InGa2AlAs4 (Amm2) by BEEF-vdW -> calculated maximum bandgap in the neighbourhood of the Fermi energy 0.389 eV, calculated E_gap (HOMO-LUMO) 0.389 eV
Al6PAs5 (#21), neutral arsenic vacancy (site 3 of 3), 48-atom supercell by PBEsol (remark: doubtful: the moment doesn't fit the electron count, so bands are partly filled on this k-mesh) -> calculated maximum bandgap in the neighbourhood of the Fermi energy 0.553 eV, calculated E_gap (HOMO-LUMO) 0.000 eV
Bi2Si3O9 (#176) by HSE06 -> calculated maximum bandgap in the neighbourhood of the Fermi energy 5.259 eV, calculated E_gap (HOMO-LUMO) 5.259 eV
ScPS4, sheet by HSEsol -> calculated maximum bandgap in the neighbourhood of the Fermi energy 2.978 eV, calculated E_gap (HOMO-LUMO) 2.978 eV
BiTeO3I (#14), neutral oxygen vacancy (site 1 of 3), 24-atom supercell by r2SCAN+D4 -> calculated maximum bandgap in the neighbourhood of the Fermi energy 2.055 eV, calculated E_gap (HOMO-LUMO) 2.055 eV
Nb2Cs5S4Br9 (#71) by HSE06 -> calculated maximum bandgap in the neighbourhood of the Fermi energy 2.897 eV, calculated E_gap (HOMO-LUMO) 2.897 eV
chalcopyrite magnesium silicon diphosphide, molybdenum dopant on a magnesium site, substituted fraction x = 1/16 by HSE06 -> calculated maximum bandgap in the neighbourhood of the Fermi energy 1.047 eV, calculated E_gap (HOMO-LUMO) 1.047 eV [measured: undoped MgSiP2 (chalcopyrite, I-42d): band gap = 2.03 eV (298 K, pseudodirect, E perpendicular to c, photoconductivity)]
Ag2BaSiSe2Te2 (#42) by OFR2 -> calculated maximum bandgap in the neighbourhood of the Fermi energy 0.518 eV, calculated E_gap (HOMO-LUMO) 0.518 eV
TbKS2 (#166) by HSE06 (remark: doubtful) -> calculated maximum bandgap in the neighbourhood of the Fermi energy 3.055 eV
zinc monoxide (ZnO), selenium dopant on a zinc site, substituted fraction x = 1/18 by GW (G0W0@r2SCAN) -> calculated maximum bandgap in the neighbourhood of the Fermi energy 1.967 eV, calculated E_gap (HOMO-LUMO) 1.967 eV [measured: undoped ZnO (wurtzite, P63mc): band gap = 3.37 eV (bulk)]
NaCs2AsBr6 (#225), neutral hydrogen interstitial defect, 30-atom supercell by BEEF-vdW -> calculated maximum bandgap in the neighbourhood of the Fermi energy 2.046 eV, calculated E_gap (HOMO-LUMO) 0.045 eV
ordered CaGe0.5Si0.5N2 (#82), gallium dopant on a silicon site, substituted fraction x = 1/4 by HSE06 -> calculated maximum bandgap in the neighbourhood of the Fermi energy 3.787 eV, calculated E_gap (HOMO-LUMO) 0.343 eV, total spin magnetic moment of the cell 1 μB, maximum atom-resolved spin moment 0.142 μB